Calculated properties

CH3NCCH2 adsorbed on the ScSi (010) face terminated by scandium and silicon (c axis shortest, b axis longest) by r2SCAN+rVV10//rev-vdW-DF2 (remark: the same calculation in rev-vdW-DF2 missed its lab check) -> adsorption energy E_ads (negative = bound) -2.92 eV, formation energy taking CH4(g), NH3(g) and H2(g) as reference states 2.78 eV
OH-terminated amorphous SiO2 (4.1 OH nm⁻²), MoCl5 adsorbed on a full inhibitor layer of acetic acid (bound by AcOH + OH* → C2H3O2* + H2O; 3.4 per nm²), less one molecule per cell,, 1.45 nm² cell by transition-state theory on HSE06-D3(BJ)//r2SCAN+rVV10 (remark: not checked against measurements; one patch of a glass that a learned potential made; the slab has a lower form; with estimated vibrations) -> Ea(molecular desorption, 400 °C) in the Arrhenius rate law 1.09 eV, log10(k_des/s⁻¹) for molecular desorption at 250 °C 7.2, log10(k_des/s⁻¹) for molecular desorption at 400 °C 9.6, log10(k_des/s⁻¹) for molecular desorption at 550 °C 11.1
CNH* → CN* + H* on the Si-terminated NbSi2(10-12) surface by harmonic transition-state theory on RPBE//rev-vdW-DF2 (remark: the surface itself rearranges) -> log₁₀ of the forward rate constant kf (s⁻¹) at 200 °C 0.5, log₁₀ of the forward rate constant kf (s⁻¹) at 300 °C 2.8, log₁₀ of the forward rate constant kf (s⁻¹) at 400 °C 4.5, log10 of the backward rate constant in site⁻¹ s⁻¹ at 300 °C and unit coverages 3.1
low-k organosilicate glass (SiCOH) with a 1:3 CH3:Si ratio (Si30C10O55H30 supercell), one N2 molecule, at one cell's lowest site, centred 2.64 Å from the nearest atom of the undisturbed glass, closest contact N to H 2.83 Å by r2SCAN+rVV10 (remark: not checked against measurements; the glass is a bond-switching model) -> solution energy E_sol (gas-phase reference, negative = bound) -0.23 eV, zero-point energy correction to the solution energy 0.02 eV